DFT results

When WMoO<sub>6</sub> (Cmm2, No. 35) (at 3 GPa) is calculated with HSE06@PBE, the calculated smallest direct gap is 2.692 eV.
We ran PBE0@PBE on an atomically thin sheet of WSSe and found that its calculated smallest direct gap is 2.905 eV.